Computed values

Q: What does MACE-MPA-0 (machine-learned potential) give for Al3InP3As (#156)?
A: The heat of formation is -0.47 eV atom⁻¹.

Q: What does DFT (PBEsol) give for AlNiW (#65)?
A: The heat of formation is -0.16 eV atom⁻¹.

Task: estimate the HSE06 hybrid DFT result for Ga2La4O (#139).
Answer: heat of formation -1.19 eV atom⁻¹

Task: estimate the PET-OMat-S (machine-learned potential) result for TiMo2Si2C5 (#156).
Answer: heat of formation 0.18 eV atom⁻¹

Task: estimate the SCAN result for Sr2BiTaO6 (C2/m).
Answer: heat of formation -2.78 eV atom⁻¹

Q: What does HSE06 hybrid DFT give for Fe2Sr3O4Cl2 (#139) (remark: doubtful: it includes the strain energy of another functional's geometry)?
A: The heat of formation is -2.25 eV atom⁻¹.

Task: estimate the PET-OMat-S (machine-learned potential) result for TiS2 (#194) (remark: doubtful: it includes the strain energy of another functional's geometry).
Answer: heat of formation -1.14 eV atom⁻¹
Experiment gives TiS2 (A (low-temperature solid), P-3m1) a formation enthalpy of -407.1 kJ/mol (298 K).

Q: What does DFT (PBEsol) give for Au2GeSe3 (#9)?
A: The heat of formation is -0.07 eV atom⁻¹.

Q: What does r2SCAN meta-GGA give for NiPtRhFe (#47)?
A: The heat of formation is -0.23 eV atom⁻¹.

Task: estimate the r2SCAN meta-GGA result for IrSr2 (#225).
Answer: heat of formation -0.12 eV atom⁻¹

Task: estimate the DFT (PBEsol) result for CuMgSTe (#123).
Answer: heat of formation -0.53 eV atom⁻¹

Task: estimate the BEEF-vdW result for InCuPd2 (#225).
Answer: heat of formation -0.38 eV atom⁻¹

Q: What does DFT (PBEsol) give for ordered Cs0.5K2.5As (#156)?
A: The heat of formation is -0.31 eV atom⁻¹.

Q: What does SCAN+rVV10 give for C10H10Au2Cl2N2S2 (#2) (remark: doubtful: it includes the strain energy of another functional's geometry)?
A: The heat of formation is -0.09 eV atom⁻¹.

Task: estimate the SCAN+rVV10 result for GaInNAs (#25) (remark: doubtful: it includes the strain energy of another functional's geometry).
Answer: heat of formation -0.06 eV atom⁻¹

Task: estimate the PET-OMat-S (machine-learned potential) result for PtCoFe10 (#2).
Answer: heat of formation -0.04 eV atom⁻¹